Simulation summary

LAK run on ordered PbS0.5Se0.5 (space group P4/mmm, no. 123), -2% axial strain in the [001] direction finished: strain energy = 4.478 meV per atom, uniaxial stress (tension positive) = -2.487 GPa
PET-OMat-S (machine-learned potential) run on CuMg4Se5 (space group I4/mmm, no. 139) finished: average volume per atom = 20.2 Å3/atom